Calculations on isopropoxodimethylaluminium adsorbed on a full inhibitor layer of acetic acid (bound by AcOH + OH* → C2H3O2* + H2O; 3.4 per nm²) on a-SiO2 (4.1 OH/nm²) (1.45 nm² periodic slab model) with ωB97M-V//r2SCAN+rVV10 (remark: not checked against measurements; one patch of a glass that a learned potential made; the slab has a lower form) yield a ΔE_ads for the molecularly adsorbed state (negative = stable) of -1.46 eV.
With DFT-r2SCAN, we obtain for an O atom (bonded to 3 Ga and 1 Zn at 1.87 to 2.46 Å) in amorphous InGaZnO_x (In/Ga/Zn molar ratio 1/4/1) (quenched, defect-free, sample ID 1) (remark: such values missed their lab check; a learned potential made the glass) a ¹⁷O NMR quadrupolar coupling parameter C_Q of 3.20 MHz and an EFG tensor asymmetry of 0.48.
With ωB97M-V//ωB97X-D3(BJ), we obtain for the fragmentation of gas-phase CH3OO⁺ to CH3⁺ and neutral O2 (parent molecule: methylperoxyl radical) (remark: not checked against measurements; the ion is at best metastable) a fragmentation energy at 0 K of 0.96 eV.
With r2SCAN+rVV10 on r2SCAN geometries, we obtain for the recoil ejection of O from the surface of clean monoclinic HfO2(-111) surface (1.31 nm² slab at 0 K, outermost O launched along the outward normal, 2 bonds to substrate Hf) (remark: not checked against measurements) an energy cost of removing a neutral oxygen atom with all atomic positions fixed of 9.91 eV.